Simulation summary

Nb2PtAl3 (R-3m, #166) | GGA-PBEsol | elastic stiffness coefficient c33: 360.9 GPa | elastic stiffness coefficient c44: 113.7 GPa | ν_VRH: 0.239 | longitudinal sound velocity vl (polycrystalline): 6.330 km/s | polycrystalline shear wave velocity: 3.705 km/s | θD from elastic constants: 491.0 K
Sn2GeBr6 (P-31m, #162) | r²SCAN+rVV10 | elastic stiffness coefficient c33: 20.97 GPa | elastic stiffness coefficient c44: 6.07 GPa | ν_VRH: 0.309